DFT results

Within r2SCAN with HSE06 band edges, Li on Mg's site in MgZnSeS (P3m1) (remark: further charges may be stable) is found to have a unpaired electrons (charge 0) of 1 and a unpaired electrons (charge -1) of 0.00.
V on Zn's site in AgZnGaTe3 (Cm) was studied in r2SCAN+rVV10 with HSE06 band edges, where its unpaired electrons (charge +1) equals 2 and its unpaired electrons (charge 0) equals 3.
Within r2SCAN with HSE06 band edges, Li_Zn in 4H-ZnS (Wyck. 2b, frac. coords. 1/3 2/3 0.25) (remark: further charges may be stable) is found to have a unpaired electrons (charge 0) of 1 and a unpaired electrons (charge -1) of 0.00.
Within r2SCAN with HSE06 band edges, F_S in orthorhombic NaCuZrS3 (Cmcm, orthorhombic) (on the 8f position with (x, y, z) = (0, 0.37, 0.56)) (remark: further charges may be stable) is found to have a unpaired electrons (charge +1) of 0.00 and a unpaired electrons (charge 0) of 1.
Within r2SCAN+rVV10 with HSE06 band edges, Vac_Mg in rhombohedral MgCd4S5 (R3m, rhombohedral) (remark: further charges may be stable) is found to have a unpaired electrons (charge +2) of 0.00, a unpaired electrons (charge -1) of 1 and a unpaired electrons (charge -2) of 0.00.
N_C in o-MgB12C2 was studied in r2SCAN with HSE06 band edges, where its unpaired electrons (charge +1) equals 0.00, its unpaired electrons (charge 0) equals 1 and its unpaired electrons (charge -1) equals 0.00.
Sr vacancy in SrCa2O3 (P-3m1) was studied in r2SCAN with HSE06 band edges, where its unpaired electrons (charge -1) equals 1 and its unpaired electrons (charge -2) equals 0.00.
Within r2SCAN with HSE06 band edges, Eu_Ca in monoclinic CaSb10O10S6 (C2/c, monoclinic) (remark: The perfect crystal gains by a distortion that a defect or a carrier set off in another calculation, so it is probably unstable at 0 K, and these numbers are for the undistorted form) is found to have a unpaired electrons (charge +1) of 6, a unpaired electrons (charge 0) of 7 and a unpaired electrons (charge -1) of 8.
Within r2SCAN with HSE06 band edges, Vac_Ga in monoclinic InGa7N8 (Cm, monoclinic) (2a (0.09, 0, 0.67)) (remark: further charges may be stable) is found to have a unpaired electrons (charge +3) of 0.00, a unpaired electrons (charge +1) of 0.00, a unpaired electrons (charge -1) of 2, a unpaired electrons (charge -2) of 1 and a unpaired electrons (charge -3) of 0.00.
Within r2SCAN+rVV10 with HSE06 band edges, Vac_Se in hexagonal WMoSe4 (P-6m2, hexagonal) (2g site at (0, 0, 0.37)) is found to have a unpaired electrons (charge 0) of 0.00 and a unpaired electrons (charge -1) of 1.
Within r2SCAN with HSE06 band edges, Si vacancy in AlSiO3 (P-31m) is found to have a unpaired electrons (charge +1) of 1, a unpaired electrons (charge 0) of 2, a unpaired electrons (charge -1) of 1, a unpaired electrons (charge -2) of 0.00, a unpaired electrons (charge -3) of 1 and a unpaired electrons (charge -4) of 0.00.
Vac_Te in B8 MgTe was studied in r2SCAN+rVV10 with HSE06 band edges (remark: further charges may be stable), where its unpaired electrons (charge +2) equals 0.00 and its unpaired electrons (charge +1) equals 1.